r2SCAN+rVV10 gives the (20-21) surface of LiY6Al3S14 (space group P3) a surface energy σ of 0.9 J/m^2. r2SCAN meta-GGA predicts that K2NiF4-type distrontium ruthenate has a density ρ of 5.88 g cm⁻³, an E_compound − E_competing phases of -11 meV atom⁻¹, a cohesion energy of 5.39 eV/atom and a DOS(E_F) of 0.22 per eV per atom. Experiment gives it a density of 5.911 g/cm³ (K2NiF4 type). r2SCAN with independent particles and HSE06's gap, at 589 nm predicts that Ga2Ti6O13 (space group C2/m) has a birefringence at 589 nm (if below the direct band gap) of 0.055 and a sub-direct-gap refractive index n(589 nm) of 2.44. AMSET without the carriers' screening of phonons (r2SCAN's bands fitted to HSE06's, with spin-orbit coupling) gives CuAu3Ga2Al2Te8 (space group P-4) (temperature: 600, bands: hse06, carriers: holes, doping: 19) a μ_p at 600 K from AMSET of 61 cm²/Vs, a second-best-axis μ_p at 600 K computed with AMSET of 57 cm²/Vs, a POP share of the total hole scattering rate at 600 K (pure crystal) of 96 %, a Fröhlich scattering rate for holes in the pristine material at 600 K of 57.1 per ps, an AMSET carrier mobility at a p-type doping level of 10¹⁹ cm⁻³ and T = 600 K of 49 cm²/Vs and an AMSET-predicted p-type electrical conductivity at a carrier density of 10¹⁹ cm⁻³ and T = 600 K of 79 S/cm.